First-principles data

(10-10)-oriented hexagonal Sc2GaTe surface [P63/mmc, No. 194]
functional: the study of adsorption in HSE06+D4 (starting from r²SCAN's structures)
O adsorption energy (HSE06+D4): -2.09 eV

(100)-oriented orthorhombic KSnCl3 surface [Pnma, No. 62]
functional: r²SCAN+rVV10
surface energy per unit area: 0.2 J/m^2

(001)-oriented tetragonal Cu4TiS4 surface [I-42m, No. 121], slab: large
functional: the study of adsorption in HSE06 (starting from r²SCAN+rVV10's structures)
CO adsorption energy (HSE06): -0.47 eV

cubic BaPd [Fm-3m, No. 225]
functional: r²SCAN+rVV10
formation energy: -0.4 eV atom⁻¹

(0001)-oriented hexagonal In3Zr6N4 surface [P-6m2, No. 187]
functional: r²SCAN
ΔE_ads of undissociated H2O at the r²SCAN level: -0.29 eV

monoclinic LiAlSnSiN4 [P21/c, No. 14]
functional: r²SCAN
volumetric mass density: 4.33 g/cm³
energy relative to competing phases: 10 meV per atom
cohesion energy: 5.00 eV atom⁻¹

rhombohedral Ca2Zn2As2Te [R-3m, No. 166]
functional: HSE06+D3
calculated min. direct gap: 1.28 eV
calculated fundamental gap including spin–orbit effects: 1.10 eV
volumetric mass density: 5.10 g/cm³
energy relative to competing phases: 18 meV per atom

Sc4Cr5Re2O28 [P1]
functional: HSE06
calculated min. direct gap: 3.65 eV
calculated fundamental gap including spin–orbit effects: 3.65 eV

cubic Sc6WN8 [Fm-3m, No. 225]
functional: LDA
calculated min. direct gap: 0.22 eV

FeSb3 [Im-3]
functional: r²SCAN
formation energy: 0.0 eV atom⁻¹

AgZn3Pd(PO4)3 [C2/c]
functional: r²SCAN+rVV10
volumetric mass density: 5.24 g/cm³
energy relative to competing phases: 4 meV per atom
cohesion energy: 4.79 eV atom⁻¹

(001)-oriented orthorhombic Ba3AlBi3 surface [Cmce, No. 64]
functional: r²SCAN+rVV10
surface energy per unit area: 0.4 J/m^2